Computed values

Task: estimate the r2SCAN result for Ba₃CrN₃(101̄0) surface (P6₃/m) (outermost layer Ba, subsurface N).
Answer: WF 2.3 eV

Q: What does r2SCAN give for AlVZr(011) surface (Imma) (outermost layer V₂Al, subsurface Zr)?
A: The WF is 4.1 eV.

Q: What does r2SCAN give for AlGe₃Y₂(100) surface (Pnma) (outermost layer Ge, subsurface Al)?
A: The WF is 4.1 eV.

Q: What does r2SCAN+rVV10 give for the (101) surface of Cu2SnTe3 (Imm2) (ending in 2 Cu over Sn)?
A: The WF is 4.4 eV.

Task: estimate the r2SCAN result for Al₄Cr₃(103) surface (I4/mmm) (outermost layer Al, subsurface Al).
Answer: WF 4.3 eV

Q: What does r2SCAN give for AgBa₂Pt₂(011) surface (Immm) (outermost layer half a layer of Ag, subsurface Pt)?
A: The WF is 2.9 eV.

Task: estimate the r2SCAN result for Ba₃MnN₃(101̄0) surface (P6₃/m) (outermost layer Ba, subsurface N).
Answer: WF 2.3 eV

Q: What does r2SCAN give for AlB2-type ytterbium diboride(0001) surface (outermost layer 2 B, subsurface Yb)?
A: The WF is 5.7 eV.

Q: What does r2SCAN give for NbO₄Ti(010) surface (Cm) (outermost layer O, subsurface 2 O)?
A: The WF is 4.3 eV.

Q: What does r2SCAN give for the (10-11) surface of Cr5Al8 (R3m) (ending in Al over Al and 2 Cr)?
A: The WF is 4.5 eV.

Task: estimate the r2SCAN result for Au₃In₃Sr(010) surface (Pmmn) (outermost layer In, subsurface Au).
Answer: WF 4.3 eV

Task: estimate the r2SCAN result for DyZn₁₂(110) surface (I4/mmm) (outermost layer 2 Zn, subsurface 2 Zn and 2 Zn).
Answer: WF 4.6 eV

Q: What does r2SCAN give for alpha-strontium disilicide(110) surface (outermost layer 2 Si, subsurface SrSi₂)?
A: The WF is 4.2 eV.

Q: What does r2SCAN give for the (10-11) surface of SmCrGe3 (P63/mmc) (ending in half a plane of Cr over Sm)?
A: The WF is 3.5 eV.

Q: What does r2SCAN give for GdNiSb₂(001) surface (P4/nmm) (outermost layer 2 Sb, subsurface Gd)?
A: The WF is 5.2 eV.

Q: What does r2SCAN give for cubic Laves phase Rh₂Sr(100) surface (outermost layer half a layer of Rh, subsurface Sr)?
A: The WF is 3.2 eV.

Task: estimate the r2SCAN result for the (100) surface of HfZr4Zn5 (P4/mmm) (ending in 5 Zn over HfZr4).
Answer: WF 4.2 eV

Task: estimate the r2SCAN result for a (110)-oriented surface of TaH₂ (tantalum dihydride) (Fm3̄m) (outermost layer TaH₂, subsurface TaH₂).
Answer: WF 4.0 eV

Task: estimate the r2SCAN+rVV10 result for BiCaCu(101̄0) surface (P6₃/mmc) (outermost layer half a layer of Ca, subsurface CuBi).
Answer: WF 2.1 eV

Q: What does r2SCAN give for the (111) surface of B2 PdAl (Pm-3m) (ending in Al over Pd)?
A: The WF is 4.5 eV.

Q: What does r2SCAN give for the (01-12) surface of Hf2MnFe3 (R-3m) (ending in Hf over 2 Fe)?
A: The WF is 3.5 eV.

Q: What does r2SCAN give for the (001) surface of La2MgGa7 (P-4m2) (ending in half a plane of Ga over La)?
A: The WF is 3.9 eV.

Q: What does r2SCAN give for the (0001) surface of MnNiP (P-62m) (ending in Ni3P2 over Mn3P)?
A: The WF is 5.1 eV.

Task: estimate the r2SCAN result for the (111) surface of Sc3GaC (Pm-3m) (ending in half a plane of C over Sc3Ga).
Answer: WF 4.3 eV

Q: What does r2SCAN give for the (110) surface of δ′-Ti2N (I41/amd) (ending in half a plane of Ti2N over Ti2N)?
A: The WF is 3.2 eV.

Q: What does r2SCAN give for the (112) surface of La2Ni4SnSb3 (P-4m2) (ending in NiSb over La2Ni2SnSb)?
A: The WF is 4.0 eV.

Q: What does r2SCAN give for AgAs₂La₂MnO₂(100) surface (P4̄m2) (outermost layer LaMnAsO, subsurface LaAgAsO)?
A: The WF is 3.6 eV.

Q: What does r2SCAN give for the (103) surface of YMnRuGe2 (I-4m2) (ending in half a plane of Mn over Ge)?
A: The WF is 3.9 eV.

Task: estimate the r2SCAN result for B₄Ca₅Ni₁₅(101̄1) surface (P6₃/mmc) (outermost layer CaNi, subsurface B).
Answer: WF 3.6 eV

Q: What does r2SCAN give for In₅La₃(111) surface (Cmcm) (outermost layer La, subsurface La and 2 In)?
A: The WF is 3.0 eV.

Q: What does r2SCAN give for GdO₄Sr₂(010) surface (Pbam) (outermost layer Sr, subsurface O)?
A: The WF is 3.6 eV.

Task: estimate the r2SCAN result for Cu₃O₁₆P₄Sn(010) surface (Pm) (outermost layer 2 O, subsurface Cu₂P₂O₄).
Answer: WF 8.1 eV